Calculated properties

Calculations on Nb–Ti–O glass (20.4 at.% Nb, 9.6 at.% Ti and 70.1 at.% O) with r2SCAN+rVV10 (remark: a learned potential made the glass; this method failed its lab check; its conductivities tend to be low) yield a vibrational thermal conductivity at 600 K in the Allen–Feldman model of 1.02 W m-1 K-1.

With r2SCAN+rVV10, we obtain for GeSbTe glass (atomic ratio Ge:Sb:Te = 22:39:39) (remark: a learned potential made the glass; this method failed its lab check; its conductivities tend to be low) a vibrational thermal conductivity at 100 K in the Allen–Feldman model of 0.148 W m-1 K-1, a vibrational thermal conductivity at 150 K in the Allen–Feldman model of 0.154 W m-1 K-1, a vibrational thermal conductivity at 200 K in the Allen–Feldman model of 0.156 W m-1 K-1, a vibrational thermal conductivity at 250 K in the Allen–Feldman model of 0.157 W m-1 K-1, a vibrational thermal conductivity at 400 K in the Allen–Feldman model of 0.158 W m-1 K-1 and a vibrational thermal conductivity at 500 K in the Allen–Feldman model of 0.158 W m-1 K-1.

Calculations on BC:H glass (15 at.% B, 61 at.% C and 24 at.% H, 2.814 g/cm3) with r2SCAN+rVV10 (remark: a learned potential made the glass; the glass is under strong stress; this method failed its lab check; its conductivities tend to be low) yield a vibrational thermal conductivity at 600 K in the Allen–Feldman model of 2.99 W m-1 K-1.

With r2SCAN+rVV10, we obtain for SbTe glass (atomic ratio Sb:Te = 59:41) (remark: a learned potential made the glass; this method failed its lab check; its conductivities tend to be low) a vibrational thermal conductivity at 100 K in the Allen–Feldman model of 0.153 W m-1 K-1, a vibrational thermal conductivity at 150 K in the Allen–Feldman model of 0.160 W m-1 K-1, a vibrational thermal conductivity at 200 K in the Allen–Feldman model of 0.162 W m-1 K-1, a vibrational thermal conductivity at 250 K in the Allen–Feldman model of 0.163 W m-1 K-1, a vibrational thermal conductivity at 400 K in the Allen–Feldman model of 0.164 W m-1 K-1 and a vibrational thermal conductivity at 500 K in the Allen–Feldman model of 0.165 W m-1 K-1.

Calculations on amorphous Zr88Y12 oxynitride with 23% N with r2SCAN+rVV10 (remark: a learned potential made the glass; this method failed its lab check; its conductivities tend to be low) yield a vibrational thermal conductivity at 600 K in the Allen–Feldman model of 1.16 W m-1 K-1.

With r2SCAN+rVV10, we obtain for amorphous Ge20Sb12Se68 (remark: a learned potential made the glass; this method failed its lab check; its conductivities tend to be low) a vibrational thermal conductivity at 600 K in the Allen–Feldman model of 0.142 W m-1 K-1.

Calculations on amorphous B46N46H8 at 2.975 g/cm³ with r2SCAN+rVV10 (remark: a learned potential made the glass; the glass is under strong stress; this method failed its lab check; its conductivities tend to be low) yield a vibrational thermal conductivity at 600 K in the Allen–Feldman model of 3.13 W m-1 K-1.

Calculations on Zn–Ge–Sn–O glass (22 at.% Zn, 12.2 at.% Ge, 6.5 at.% Sn and 59.3 at.% O) with r2SCAN+rVV10 (remark: a learned potential made the glass; this method failed its lab check; its conductivities tend to be low) yield a vibrational thermal conductivity at 600 K in the Allen–Feldman model of 0.819 W m-1 K-1.